First-principles data

Q: What does DFT-PBEsol give for Hg2Tl4ClF3 (No. 21) (remark: doubtful)?
A: The average high-frequency dielectric constant is 5.659 and the n_∞ (orientational average) is 2.379.

Task: estimate the DD-r²SCANH result for ScMg3AlO6 (No. 160).
Answer: calculated direct gap E_g,dir 7.170 eV

Q: What does OFR2 give for Ta2BeNb3 (No. 166)?
A: The electronic density of states near the Fermi level (within about 0.2 eV) is 0.907 states/eV per atom.

Q: What does DFT-r2SCAN give for TaMoPt2Al4 (Pmmm)?
A: The density ρ is 10.57 g/cc, the nearest-neighbor distance averaged over all atoms is 2.676 Å, the a is 3.622 Å, the b is 3.930 Å, the lattice parameter c is 8.557 Å and the Ta-site bond length averaged over the 12 nearest neighbours is 2.794 Å.

Task: estimate the PET-MAD-S 1.6+D3(BJ) (machine-learned potential) result for TaRuAs (No. 216).
Answer: lowest zone-center optical phonon frequency (negative if imaginary) 187.9 cm⁻¹

Task: estimate the rev-vdW-DF2 result for ZrSnSe4 (No. 10).
Answer: ΔH_f -0.8 eV/atom

Task: estimate the PET-OMat-S (machine-learned potential) result for BeCu2 (No. 139).
Answer: lowest zone-center optical phonon frequency (negative if imaginary) 176.1 cm⁻¹

Task: estimate the DFT-PBEsol result for Cu2HgSiSeTe3 (No. 8) (-2.4% uniaxial strain parallel to [100]).
Answer: volume per atom 26 A^3/atom